DFT results

formula, symmetry, case, functional, remark, substitution energy [eV]
D019 MoCo3, P63/mmc, "Au substituting for Mo, 1 in 6", LDA, doubtful: it includes the strain energy of another functional's geometry, 2.5
monoclinic SrPt4P6, C2/c, "strontium-site yttrium (Y_Sr), 1 in every 4 substituted", PET-MAD-S 1.6 (machine-learned potential), -, -0.6
monoclinic HfZr2TiO8, C2/m, "oxygen-site hydrogen (H_O) (next to 1 Hf and 2 Zr), 1 in every 24 substituted", SevenNet-l3i5 (machine-learned potential), -, 4.7
monoclinic TiSi2, C2/c, "silicon-site molybdenum (Mo_Si) (12-fold site), 1 in every 20 substituted", MACE-MPA-0 (machine-learned potential), -, 1.2